Simulation summary

DFT (r2SCAN) predicts that InPt4Ce [F-43m, cubic] (+2% biaxial strain in the (001) plane) has a cell volume per atom of 18.8 Å3/atom.

hybrid DFT (HSE06) predicts that MgCdS2 [P4/mmm] (at 6 GPa) has a cell volume per atom of 17.9 Å3/atom.

rVV10 gives Fe2CrCSn [P4/mmm, tetragonal] (+1% biaxial strain in the (001) plane) a cell volume per atom of 12.3 Å3/atom.

DFT-PBEsol gives AlAgY [C2/m, monoclinic] a cell volume per atom of 20.9 Å3/atom.

PET-MAD-S 1.6+D3(BJ) (machine-learned potential) predicts that KrF3 [P21/c, monoclinic] (remark: doubtful: it relaxed to a cell whose proportions differ from the given one's by over 8%) has a cell volume per atom of 17.2 Å3/atom.

DFT-PBEsol gives BaGe3O4 [P-62c, hexagonal] (+0.8% biaxial strain in the (10-10) plane) a cell volume per atom of 16.7 Å3/atom.

DFT-PBEsol gives Zr2SrBaO6 [R3m, rhombohedral] a cell volume per atom of 14.4 Å3/atom.

DFT (r2SCAN) predicts that In3Mg [Pm-3m, cubic] has a cell volume per atom of 24.2 Å3/atom.